Computed values

crystal  system  method  shortest bond from adsorbate Hf to surface Co [Å]
Hf(OiPr)4 adsorbed on bare Co(0001)  non-dissociative adsorption, θ = 0.68 nm⁻²  rev-vdW-DF2  2.65